Simulation summary

Calculations on monoclinic Na₂ZnMn₂O₆ (sodium zinc manganese oxide) (C2/m) with r2SCAN+U yield an effective density of valence states at 300 K of 3.2e+20 per cm³, a distance to the next valence band of its spin of 0.08 eV and a distance to the valence top of the other spin of 0.19 eV.